{"formula": "Sm₂O₂Se", "sg": "P3̄m1, no. 164", "case": "electrons in the conduction band", "xc": "r2SCAN + SOC", "peak τ-scaled power factor σS²/τ at 300 K [×10¹⁰ W/(m K² s)]": 6.5, "peak τ-scaled power factor σS²/τ at 600 K [×10¹⁰ W/(m K² s)]": 18, "peak τ-scaled power factor σS²/τ at 900 K [×10¹⁰ W/(m K² s)]": 31}